{"formula": "Al2CeLaSi2", "sg": "Imm2, #44", "xc": "GGA-PBEsol", "magnetic moment [Bohr magnetons per atom]": 0.16}
{"formula": "HfNOTi", "sg": "R3m, #160", "xc": "GGA-PBEsol", "DOS within ~0.4 eV of EF [states/eV per atom]": 0.414}
{"formula": "As2SSe2", "sg": "Cm, #8", "case": "freestanding sheet, 1 monolayer", "xc": "PBE+D3(BJ)", "remark": "doubtful", "ionization potential (IP) [eV]": 5.21}
{"formula": "chromium tetraboride (CrB4)", "sg": "Immm, #71", "xc": "DFT-LDA", "DOS within ~0.2 eV of EF [states/eV per atom]": 0.098}
{"formula": "GeO8Sn3", "sg": "P2, #3", "case": "In(Sn) (site 1 of 3), 1-in-6 replacement", "xc": "PBE+D3", "remark": "doubtful: it includes the strain energy of another functional's geometry", "substitutional energy [eV]": 1.57}
{"formula": "In3PAs2", "sg": "P3m1", "xc": "GGA-PBEsol", "lattice parameter along the a axis [Å]": 4.254, "c [Å]": 10.43, "D_calc [g cm⁻³]": 5.337, "mean nearest-neighbor separation [Å]": 2.589, "closest atom–atom distance [Å]": 2.548}
{"formula": "Ga8SbAs7", "sg": "Fmm2", "case": "close pair", "xc": "PBE+D3(BJ)", "remark": "doubtful: it includes the strain energy of another functional's geometry", "energy of the pair relative to the two isolated defects [eV]": -0.032}
{"formula": "Cd4HgTe5", "sg": "Imm2, #44", "xc": "Stillinger-Weber (force field)", "incompressibility [GPa]": 43}
{"formula": "Al6O12W", "sg": "R-3, #148", "xc": "r²SCAN", "calculated electronic band gap [eV]": 3.50}
{"formula": "(1 0 0)-oriented CoCu2 surface", "sg": "C2/m, #12", "case": "6.1 Å thick film", "xc": "RPBE", "magnetic moment [Bohr magnetons per atom]": 0.52}
{"formula": "CdZnTe2", "sg": "R3m", "case": "(11-20) surface, 4.5 Å film", "xc": "PBE0@PBE", "ionization potential (IP) [eV]": 6.31}
{"formula": "AlAs3In4PSb", "sg": "P1, #1", "xc": "PBEsol+D3", "formation energy per atom [eV/atom]": -0.22}